r²SCAN run on Ca2ZnMoO6 [I4/m] finished: electron effective mass m* = 2.08 m_e